{"compound": "cubic Be4TeO3", "space_group": "P-43m", "method": "PET-OMat-S (machine-learned potential)", "remark": "doubtful: the cell and its end members may not have kept one structure", "mixing enthalpy with respect to F-43m BeTe and F-43m BeO [meV per atom]": 722.4}